First-principles data

crystal  space group  theory  result
PdCaBa3O6  R-3c  r2SCAN with spin–orbit coupling  valence spin splitting 0.00 meV; valence spin splitting coefficient α 0.00 eV Å; conduction spin splitting 0.00 meV; conduction spin splitting coefficient α 0.00 eV Å
Pt4Ni7Ta  P-1  r2SCAN  sizes of spin moments (with spin-orbit coupling, Pt) 0.19 μB; net spin moment (with spin-orbit coupling) 4.47 μB per formula unit